CrNi₂Ag [P4/mmm] (at 5 GPa) was studied in HSE06, where its density of states within about 0.2 eV of the Fermi level equals 0.515 states/eV per atom and its mean Fermi velocity equals 4.376 10⁵ m/s.